{"compound": "amorphous InGaZnO_x (In/Ga/Zn molar ratio 5/1/6)", "system": "O atom (of those within 4 Å) whose 1s level changes most at an O vacancy holding one H (charge -1; with two electrons trapped on metals)", "method": "HSE06 ΔSCF on r2SCAN geometries", "remark": "not checked against measurements; a learned potential made the glass; most sites may ionize in a larger cell; some sites aren't minima in HSE06; some sites include a lasting rearrangement of the glass; most sites are probably less stable than at charge +1", "1σ scatter in ΔEB(O 1s) over 12 sites [eV]": 0.51}
{"compound": "a-InGaO (In:Ga = 1:2)", "system": "O atom (of those within 4 Å) whose 1s level changes most at interstitial H (charge -1)", "method": "HSE06 ΔSCF on r2SCAN geometries", "remark": "not checked against measurements; a learned potential made the glass; some sites include a lasting rearrangement of the glass; most sites probably have a lower form", "1σ scatter in ΔEB(O 1s) over 8 sites [eV]": 0.57}
{"compound": "amorphous In-Ga-Zn oxide (In:Ga:Zn = 3:1:2)", "system": "O atom (of those within 4 Å) whose 1s level changes most at an O vacancy (charge +2)", "method": "LAK ΔSCF on r2SCAN geometries", "remark": "not checked against measurements; a learned potential made the glass; some sites include a lasting rearrangement of the glass", "1σ scatter in ΔEB(O 1s) over 21 sites [eV]": 0.41}
{"compound": "amorphous InGaZnO_x (In/Ga/Zn molar ratio 2/1/3)", "system": "O atom (of those within 4 Å) whose 1s level changes most at an O vacancy holding one H (charge +1)", "method": "LAK ΔSCF on r2SCAN geometries", "remark": "not checked against measurements; a learned potential made the glass", "1σ scatter in ΔEB(O 1s) over 6 sites [eV]": 0.51}
{"compound": "amorphous In-Ga-Zn oxide (In:Ga:Zn = 1:1:2)", "system": "O atom (of those within 4 Å) whose 1s level changes most at interstitial H (charge -1)", "method": "LAK ΔSCF on r2SCAN geometries", "remark": "not checked against measurements; a learned potential made the glass; some sites include a lasting rearrangement of the glass; most sites probably have a lower form", "1σ scatter in ΔEB(O 1s) over 21 sites [eV]": 0.34}
{"compound": "a-InGaZnO4 model prepared by cooling at 270 K/ps", "system": "O atom (of those within 4 Å) whose 1s level changes most at an O vacancy holding one H (charge -1; with two electrons trapped on metals)", "method": "HSE06 ΔSCF on r2SCAN geometries", "remark": "not checked against measurements; a learned potential made the glass; most sites may ionize in a larger cell; some sites aren't minima in HSE06; most sites include a lasting rearrangement of the glass; most sites are probably less stable than at charge +1", "1σ scatter in ΔEB(O 1s) over 22 sites [eV]": 0.61}
{"compound": "amorphous InGaZnO_x (In/Ga/Zn molar ratio 1/3/6)", "system": "hydroxyl's O at an O vacancy holding two H (charge +2)", "method": "LAK ΔSCF on r2SCAN geometries", "remark": "a learned potential made the glass; some sites aren't minima in HSE06; some sites include a lasting rearrangement of the glass", "1σ scatter in ΔEB(O 1s) over 4 sites [eV]": 0.39}
{"compound": "amorphous In-Ga-Zn oxide (In:Ga:Zn = 1:1:4)", "system": "hydroxyl's O at interstitial H (charge -1; with two electrons trapped on metals)", "method": "r2SCAN ΔSCF", "remark": "a learned potential made the glass; most sites may ionize in a larger cell; some sites aren't minima in HSE06; some sites include a lasting rearrangement of the glass; most sites are probably less stable than at charge +1", "1σ scatter in ΔEB(O 1s) over 16 sites [eV]": 0.57}
{"compound": "amorphous In-Ga-Zn oxide (In:Ga:Zn = 2:1:2)", "system": "hydroxyl's O at interstitial H (charge -1; with two electrons trapped on metals)", "method": "HSE06 ΔSCF on r2SCAN geometries", "remark": "a learned potential made the glass; most sites may ionize in a larger cell; some sites aren't minima in HSE06; most sites include a lasting rearrangement of the glass; most sites are probably less stable than at charge +1", "1σ scatter in ΔEB(O 1s) over 16 sites [eV]": 0.49}
{"compound": "amorphous In2O3", "system": "hydroxyl's O at an O vacancy holding two H (charge +2)", "method": "LAK ΔSCF on r2SCAN geometries", "remark": "a learned potential made the glass", "1σ scatter in ΔEB(O 1s) over 4 sites [eV]": 0.43}
{"compound": "a-InZnO (In:Zn = 1:1)", "system": "hydroxyl's O at an O vacancy holding two H (charge +2)", "method": "r2SCAN ΔSCF", "remark": "a learned potential made the glass; some sites aren't minima in HSE06", "1σ scatter in ΔEB(O 1s) over 4 sites [eV]": 0.27}
{"compound": "a-GaZnO (Ga:Zn = 1:5)", "system": "hydroxyl's O at interstitial H (charge +1)", "method": "LAK ΔSCF on r2SCAN geometries", "remark": "a learned potential made the glass; some sites include a lasting rearrangement of the glass", "1σ scatter in ΔEB(O 1s) over 8 sites [eV]": 0.31}